Calculated properties

compound & space group & case & functional & remark & shortest C-Co interatomic distance [Å] & shortest C-Al interatomic distance [Å] & distance from C to the nearest ideal Co lattice site [Å] \\
\hline
AlCo & Pm-3m & carbon interstitial defect (C$_{\mathrm{i}}$), most favorable position, C surrounded by 2 Co and 4 Al atoms & r²SCAN & run without spin, though r2SCAN would give the crystal moments & 1.69 & 2.07 & 1.41 \\